{"formula": "Zr₅Zn", "sg": "#189", "case": "+2.25% shear strain between [1-100] and [11-20]", "xc": "v2-sregTM", "electronic density of states near the Fermi level (within about 0.2 eV) [states/eV per atom]": 0.953}
{"formula": "Mo₂TiSi₃", "sg": "#38", "case": "+0.75% uniaxial strain along [010]", "xc": "r2SCAN meta-GGA", "electronic density of states near the Fermi level (within about 0.2 eV) [states/eV per atom]": 0.140, "energy difference ΔE with respect to the unstrained lattice [meV per atom]": 0.798, "uniaxial stress (+ tensile, − compressive) [GPa]": 2.328}
{"formula": "CaAgZnSi₂", "sg": "#119", "case": "+3% biaxial strain in the (001) plane", "xc": "HSEsol", "calculated band gap [eV]": 0.0}
{"formula": "Ti3TaGa2N2", "sg": "P3m1", "xc": "DFT (PBEsol)", "calculated band gap [eV]": 0.0}
{"formula": "MgHfN₂", "sg": "#166", "xc": "HSE12", "calculated lowest direct bandgap [eV]": 3.860}
{"formula": "TiMo₇", "sg": "#123", "case": "-2% biaxial strain in the (001) plane", "xc": "r2SCAN meta-GGA", "calculated band gap [eV]": 0.0}
{"formula": "ordered Ga₀.₅Al₁.₅BAs₃", "sg": "#156", "xc": "DFT (PBEsol)", "Debye temperature from elastic constants [K]": 407.1}
{"formula": "stannite Ag₂CoSnS₄", "case": "+1.6% biaxial strain in the (100) plane, other dimensions held", "xc": "SevenNet-l3i5 (machine-learned potential)", "ω_max(Γ) of the simulation cell [cm-1]": 269.7, "energy difference ΔE with respect to the unstrained lattice [meV per atom]": 3.818, "mean in-plane normal stress in the tension-positive convention [GPa]": 1.627}